Within DFT (r2SCAN), Cd4ZnS5 (R3m, No. 160) (at 300 K) is found to have a median free path (heat carriers) of 100 nm, a median speed (heat carriers) of 2.0 km/s and a median lifetime (heat carriers) of 47 ps.

Nb2AlC MAX phase (P63/mmc) (at 600 K) was studied in DFT (r2SCAN), where its median free path (heat carriers) equals 26 nm, its median speed (heat carriers) equals 3.0 km/s and its median lifetime (heat carriers) equals 9.5 ps.

Within DFT (r2SCAN), PdAlCr4S8 (I-4m2, No. 119) (at 600 K) is found to have a median free path (heat carriers) of 51 nm, a median speed (heat carriers) of 3.0 km/s and a median lifetime (heat carriers) of 13 ps.

Within DFT (r2SCAN), 9R perovskite BaSiO3 (at 300 K) is found to have a median free path (heat carriers) of 26 nm, a median speed (heat carriers) of 3.3 km/s and a median lifetime (heat carriers) of 6.3 ps.

Within DFT (r2SCAN), ThPtSn (F-43m, No. 216) (at 600 K) is found to have a median free path (heat carriers) of 8.6 nm, a median speed (heat carriers) of 1.7 km/s and a median lifetime (heat carriers) of 4.9 ps.

YGaO3 (C2/c) (at 600 K) was studied in DFT (r2SCAN), where its median free path (heat carriers) equals 15 nm, its median speed (heat carriers) equals 2.9 km/s and its median lifetime (heat carriers) equals 5.0 ps.

Within r2SCAN+U, Sr3MnTiO7 (I4mm, No. 107) (at 300 K) is found to have a median free path (heat carriers) of 17 nm, a median speed (heat carriers) of 3.8 km/s and a median lifetime (heat carriers) of 4.9 ps.

Within r2SCAN+rVV10, AuAsO2 (C2, No. 5) (at 600 K) is found to have a median free path (heat carriers) of 5.1 nm, a median speed (heat carriers) of 1.5 km/s and a median lifetime (heat carriers) of 3.4 ps.

Within DFT (r2SCAN), CaMnSe2 (R-3m, No. 166) (at 300 K) is found to have a median free path (heat carriers) of 6.5 nm, a median speed (heat carriers) of 2.1 km/s and a median lifetime (heat carriers) of 3.2 ps.

Zn2BeO3 (Imm2) (at 300 K) was studied in DFT (r2SCAN), where its median free path (heat carriers) equals 79 nm, its median speed (heat carriers) equals 3.4 km/s and its median lifetime (heat carriers) equals 20 ps.

GaPSe2S2 (P1, No. 1) (at 300 K) was studied in r2SCAN+rVV10, where its median free path (heat carriers) equals 58 nm, its median speed (heat carriers) equals 2.3 km/s and its median lifetime (heat carriers) equals 24 ps.

Within r2SCAN+rVV10, MgZrCl6 (P-31c, No. 163) (at 300 K) is found to have a median free path (heat carriers) of 17 nm, a median speed (heat carriers) of 2.1 km/s and a median lifetime (heat carriers) of 7.0 ps.